Computed values

Sn on the Si site at the (110) twin boundary in MnP-type NiSi, on the most open Si site of the GB, 1 solute/0.68 nm² by DFT (r2SCAN) (remark: not checked against measurements) → segregation energy from a substitutional site in bulk NiSi (negative if bound) -0.12 eV